Simulation summary

Calculations on HBr precursor or gas species adsorbed on hydroxylated anatase TiO₂(001), terminal OH site density 4.7/nm² (coverage 0.78 per nm², reacted: split into Br (unbound) and H (on O), 1 Br-H bond opened) with rev-vdW-DF2//r²SCAN+rVV10 (remark: not checked against measurements; the real surface's reconstruction is left out; other products may be lower) yield an adsorption energy with surface reaction, referenced to the gas-phase molecule (exothermic negative) of -0.55 eV. Calculations on the reaction Ru(hfac)2(CO)2* + H* → Ru(hfac)(CO)2* + Hhfac* on Ru(0001) (Hhfac: hexafluoroacetylacetone (enol), hfac: hexafluoroacetylacetonate) with harmonic transition-state theory on r²SCAN+rVV10//rev-vdW-DF2 (remark: the same calculation in rev-vdW-DF2 missed its lab check on barriers; only an estimate, as no saddle converged) yield a common logarithm of the rate constant of the forward reaction in s⁻¹ per site, at 200 °C and unit coverages of -6.6, a common logarithm of the rate constant of the forward reaction in s⁻¹ per site, at 300 °C and unit coverages of -2.7, a common logarithm of the rate constant of the forward reaction in s⁻¹ per site, at 400 °C and unit coverages of 0.1 and a log10 of the reverse rate constant in s⁻¹ at 300 °C, per site at unit coverages of -13.0. With HSE06 on r²SCAN geometries, we obtain for an O atom (bonded to 3 In; 3.03 Å from the defect) at an O vacancy holding one H (charge +1; as H on metal; the missing O was bonded to 1 In and 2 Ga; nearest metals Ga at 1.8 Å, Ga at 2.2 Å, In at 2.3 Å, In at 3.2 Å and Ga at 3.2 Å) in amorphous indium gallium oxide with an atomic In:Ga ratio of 3:1 (remark: such values missed their lab check; a learned potential made the glass) a ¹⁷O quadrupole coupling C_Q (eQV_zz/h) of 6.12 MHz. Calculations on an O vacancy in amorphous InGaZnO4 (cooled at 3 K/ps) (168-atom sample no. 6) with DD-PBE0 + transition-state theory with r²SCAN prefactors (remark: a learned potential made the glass; not checked against measurements) yield an activation energy for defect diffusion (charge +2, 100–400 °C) of 1.47 eV and a common logarithm of the pre-exponential diffusion constant D₀ in cm² s⁻¹, charge state +2, 100 to 400 °C of -1.4. Calculations on the N_O defect in rutile SnO₂ (space group P4₂/mnm) (charge 0, spin 1/2, about C2v symmetry, nucleus: O with 3 Sn at 2.06 to 2.07 Å, 2.93 Å from the atom with the most spin, mean of 4 alike, the higher in isotropic coupling's size of 2 such) with PBEsol on HSE06 geometries yield an isotropic hyperfine parameter a for ¹⁷O of -1.14 MHz, an A_dip(¹⁷O) (A∥ = A_iso + 2A_dip) of -3.42 MHz, a quadrupolar coupling constant χ of oxygen-17 of 6.27 MHz and a local spin population from Voronoi analysis of 0.019 electrons. Calculations on the Zr vacancy on Al/Zr-terminated L12 Al3Zr(100) (ideal cut, lowest-energy termination) with RPBE + transition-state theory with r²SCAN vibrations (remark: the same calculation in r2SCAN missed its lab check on pure metals' adatoms; an unusually large prefactor, for which the harmonic approximation is untested) yield a common logarithm of the diffusion coefficient of the individual defect in cm²/s at 300 °C of -23.4, a log10 of the surface mass-transport diffusivity δD (cm³/s) at 100 °C, stoichiometric crystal of -51.6, a log10 of the surface mass-transport diffusivity δD (cm³/s) at 300 °C, stoichiometric crystal of -35.8 and a log10 of the surface mass-transport diffusivity δD (cm³/s) at 400 °C, stoichiometric crystal of -31.4. With detailed balance with unit sticking on optB88-vdW//rev-vdW-DF2, we obtain for the SiH₃Cl adsorbate on (021)-oriented C49 TiSi₂ terminated by its Si plane (lattice constants a < c < b) (remark: the same calculation in rev-vdW-DF2 missed its lab check on binding energies) a log10 of the desorption rate constant in s⁻¹ at 200 °C of 12.2, a log10 of the desorption rate constant in s⁻¹ at 300 °C of 12.8 and a log10 of the desorption rate constant in s⁻¹ at 400 °C of 13.2. With DFT-r2SCAN, we obtain for an O atom (bonded to 1 In, 1 Ga and 1 Zn; 3.03 Å from the defect) at an O vacancy holding two H (charge 0; as two H on metals; the missing O was bonded to 2 Ga and 1 Zn; nearest metals Zn at 1.9 Å, Ga at 1.9 Å, Ga at 2.1 Å, Ga at 3.0 Å and Ga at 3.1 Å) in In-Ga-Zn oxide (amorphous, 1:1:4 metal atomic ratio) (remark: not checked against measurements; a learned potential made the glass; includes a lasting rearrangement of the glass; with the core hole its sign may differ) an initial-state O 1s binding energy relative to the average for oxygen in the defect-free film of -0.19 eV and an initial-state contribution to the O 1s binding energy shift, referenced to the same atom with no defect present of 0.11 eV. Calculations on the reaction RhCl(CO)2* + Si* → Rh(CO)2* + SiCl* on Si-terminated MnP-type RhSi(011) (axes b < a < c) with optB88-vdW//rev-vdW-DF2 (remark: this method puts whole depositions too far uphill) yield an energy of reaction with all species adsorbed separately of -0.32 eV. With r²SCAN+rVV10, we obtain for an m-Hf₀.₅Zr₀.₅O₂ (011) slab in vacuum (P21/c, 8 cation layers) (alternating Hf/Zr planes, (1×2) surface cell, no adsorbates) (remark: not checked against measurements) a surface energy (mean of both faces) of 1.89 J/m^2, an energy measured from that of the bulk P21/c monoclinic structure of 553.7 meV per cation and an abs. face-to-face vacuum-level offset of 0.00 eV. With HSE06-D3(BJ)//r²SCAN+rVV10, we obtain for the etch step *Hf + *OH + HF(g) → *Hf-F + H2O(g) (HF turning OH into H2O) on hydroxylated monoclinic HfO2(-111), with 2.3 terminal OH and 2.3 bridging OH per nm² (1.31 nm² cell) (remark: not checked against measurements; a barrierless path may exist; a better way to the gas may need less; a higher saddle may lie on the way; a lower path may exist; the saddle covers only a later part of the step) an overall activation energy with desorption included, taken as the largest climb from any state to a later one of 1.17 eV. Calculations on the (Vac_N–Hᵢ) defect complex in sinoite (Si₂N₂O) (q = +1, S = 1/2, approximately C1 symmetry) with r²SCAN on HSE06 geometries (remark: this charge is never the stable one) yield a N↑ − N↓ summed over all H atoms of 0.20 electrons, a N↑ − N↓ summed over all N atoms of 0.20 electrons, a N↑ − N↓ summed over all O atoms of 0.08 electrons and a N↑ − N↓ summed over all Si atoms of 0.52 electrons. With RPBE-D3//r²SCAN+rVV10, we obtain for Ti(C5Me5)(OMe)3 adsorbed on α-cristobalite SiO2(101) with 4.9 single silanols per nm² (intact molecule, surface coverage 0.61 nm^-2) (remark: the same calculation in r2SCAN+rVV10 missed its lab check) an adsorbate binding energy Eb (more negative = stronger binding) of -1.13 eV. With RPBE ΔSCF on r²SCAN+rVV10 geometries, we obtain for an O atom (bonded to S, and to Si of the surface) of intact adsorbed SOCl2 on bare NiSi(010), in the setting Pnma, whose b is the shortest axis (coverage 0.89 per nm²) (remark: not checked against measurements; the thin slab distorts; the surface is metastable, as it has a lower form; at best metastable, as a reacted form is lower) a ΔBE(O 1s) vs. O bonded to S in SOCl₂(g) (adsorbate-free surface work function Φ added) of -2.39 eV. With DFT-PBEsol, we obtain for B diffusion along the Σ3(112)[1-10] symmetric tilt GB in bcc Mo (remark: the same calculation in r2SCAN missed its lab check) a substitutional boron energy relative to the most stable boron state there of 0.99 eV and an energy of the B interstitial relative to the lowest-energy B configuration there of 0.00 eV. Calculations on the gas-phase reaction TeMe(NMe2) → TeMe + NMe2 with ωB97M(2)//PBE0-D3(BJ) (remark: not checked against measurements; spin-orbit coupling is treated only roughly) yield a bond dissociation enthalpy at 298 K of 179.1 kJ mol⁻¹.